DFT results

Task: estimate the strained cells' stresses (r²SCAN+rVV10) result for AlI4In [#88] (temperature: 300, bands: hse06, carriers: holes, doping: 19).
Answer: P-wave modulus M as provided to AMSET 20 GPa

Q: What does strained cells' stresses (r²SCAN+rVV10) give for HS2Ta [#194] (temperature: 300, bands: hse06, carriers: holes, doping: 19)?
A: The P-wave modulus M as provided to AMSET is 103 GPa.

Q: What does strained cells' stresses (r²SCAN+rVV10) give for Pb2TeI2 [R-3m] (temperature: 300, bands: hse06, carriers: holes, doping: 19)?
A: The P-wave modulus M as provided to AMSET is 34 GPa.

Task: estimate the strained cells' stresses (r²SCAN) result for Cu3PdTaTe4 [#215] (temperature: 300, bands: hse06, carriers: holes, doping: 19).
Answer: P-wave modulus M as provided to AMSET 100 GPa

Task: estimate the strained cells' stresses (r²SCAN+rVV10) result for Ca3H4N2 [#166] (temperature: 300, carriers: electrons, doping: 19).
Answer: P-wave modulus M as provided to AMSET 123 GPa

Q: What does strained cells' stresses (r²SCAN) give for HTeY [#187] (temperature: 300, bands: hse06, carriers: electrons, doping: 19)?
A: The P-wave modulus M as provided to AMSET is 146 GPa.

Q: What does strained cells' stresses (r²SCAN) give for wurtz-kesterite Ag2S4SiZn (temperature: 300, bands: hse06, carriers: holes, doping: 19)?
A: The P-wave modulus M as provided to AMSET is 94 GPa.

Task: estimate the strained cells' stresses (r²SCAN+rVV10) result for AlO6Sn2Ta [#146] (temperature: 300, carriers: holes, doping: 19).
Answer: P-wave modulus M as provided to AMSET 86 GPa

Task: estimate the strained cells' stresses (r²SCAN) result for BBe2CuS4 [#82] (temperature: 300, bands: hse06, carriers: holes, doping: 19).
Answer: P-wave modulus M as provided to AMSET 200 GPa

Q: What does strained cells' stresses (r²SCAN+rVV10) give for CaMgAsI [P-3m1] (temperature: 300, carriers: holes, doping: 19)?
A: The P-wave modulus M as provided to AMSET is 50 GPa.

Task: estimate the strained cells' stresses (r²SCAN) result for InO6TaTi [#14].
Answer: P-wave modulus M as provided to AMSET 302 GPa

Q: What does strained cells' stresses (r²SCAN) give for BCuSSe [#24] (temperature: 300, bands: hse06, carriers: holes, doping: 19)?
A: The P-wave modulus M as provided to AMSET is 188 GPa.